DFT results

[DFT (PBEsol)] α-cristobalite SiO2(101) with 4.9 single silanols per nm², band of the symmetric C-H stretch of CH3 bonded to O (3 modes per cell) at the reacting site after the step O-H* + Hf(OMe)4 → O-Hf(OMe)3* + MeOH, 1.6 nm² cell (remark: not checked against measurements; the product may have lower forms; rough, from few k-points): infrared intensity (per cell, summed over both in-plane directions) = 130 km/mol
[rev-vdW-DF2] (2×1) Si(001) with H termination everywhere else, band of the umbrella of CH3 bonded to Si (one mode per cell) at the reacting site after the step SiH3CH3(g) → SiH2CH3* + H* (at the two atoms of one dimer (bare Ge and bare Ge)), A_cell = 2.4 nm² (remark: not checked against measurements; the product may have lower forms): infrared intensity (per cell, field normal to the surface) = 0.0 km/mol
[DFT (PBEsol)] adsorbate-free β-Si3N4(0001) surface, band of the rock of CH3 bonded to C (mixed with the rock of CH2 bonded to C and N; the 4th highest in wavenumber of 4 such; one mode per cell) at the reacting site after the step Hf(NEtMe)4 → Hf(NEtMe)3* + NEtMe*, A_cell = 1.5 nm² (remark: not checked against measurements; the product may have lower forms): infrared intensity (per cell, field normal to the surface) = 0.1 km/mol
[r²SCAN+rVV10] hydroxylated monoclinic HfO2(-111) slab carrying 2.3 bridging and 2.3 terminal OH groups per square nanometer, band of the Hf-O stretch of OH bonded to Hf (mixed with the torsion of OH bonded to Hf; one mode per cell) at the reacting site before the step O-H* + SiMe2(NMe2)2 → O-SiMe2(NMe2)* + HNMe2, A_cell = 1.3 nm² (remark: not checked against measurements): infrared intensity (per cell, field normal to the surface) = 2.7 km/mol
[rev-vdW-DF2] α-Al2O3(0001) (hydroxylated, bridging OH: 15.3 nm⁻²), band of the antisymmetric Al-O stretch of OH bonded to two Al (mixed with the skeletal bend at Al bonded to six O; bend of OH bonded to two Al; one mode per cell) at the reacting site after the step O-H* + O-HfCl3* → (O)2HfCl2* + HCl (earlier: HfCl4 binds at O-H and loses Cl as HCl), A_cell = 1.4 nm² (remark: not checked against measurements; the product may have lower forms; less sure, as it couples to atoms that were held): infrared intensity (per cell, field normal to the surface) = 0.0 km/mol